{"compound": "tungsten-zirconium metallic glass (60 at.% W and 40 at.% Zr)", "method": "r2SCAN meta-GGA", "remark": "a learned potential made the glass", "DC electrical resistivity at 300 K in the Kubo–Greenwood formalism [μΩ cm]": 152}
{"compound": "Ni–Si–B metallic glass (63 at.% Ni, 20 at.% Si and 17 at.% B)", "method": "r2SCAN meta-GGA", "remark": "a learned potential made the glass", "DC electrical resistivity at 300 K in the Kubo–Greenwood formalism [μΩ cm]": 167}
{"compound": "Ta–Ni metallic glass (73 at.% Ta and 27 at.% Ni)", "method": "r2SCAN meta-GGA", "remark": "a learned potential made the glass; some cells are partly ordered", "DC electrical resistivity at 300 K in the Kubo–Greenwood formalism [μΩ cm]": 147}
{"compound": "W–Ni–Nb–Mo metallic glass (62 at.% W, 14 at.% Ni, 13 at.% Nb and 11 at.% Mo)", "method": "r2SCAN meta-GGA", "remark": "a learned potential made the glass; some cells are partly ordered", "DC electrical resistivity at 300 K in the Kubo–Greenwood formalism [μΩ cm]": 128}
{"compound": "Mo–W metallic glass (79 at.% Mo and 21 at.% W)", "method": "r2SCAN meta-GGA", "remark": "a learned potential made the glass; some cells are partly ordered", "DC electrical resistivity at 300 K in the Kubo–Greenwood formalism [μΩ cm]": 101}
{"compound": "amorphous Ti58Ca24Si12W6", "method": "r2SCAN meta-GGA", "remark": "a learned potential made the glass; the alloy has partly unmixed", "DC electrical resistivity at 300 K in the Kubo–Greenwood formalism [μΩ cm]": 245}
{"compound": "amorphous tungsten-iridium-boron (50 at.% W, 10 at.% Ir and 40 at.% B)", "method": "r2SCAN meta-GGA", "remark": "a learned potential made the glass", "DC electrical resistivity at 300 K in the Kubo–Greenwood formalism [μΩ cm]": 184}
{"compound": "W–Mo metallic glass (76 at.% W and 24 at.% Mo)", "method": "r2SCAN meta-GGA", "remark": "a learned potential made the glass; some cells are partly ordered", "DC electrical resistivity at 300 K in the Kubo–Greenwood formalism [μΩ cm]": 126}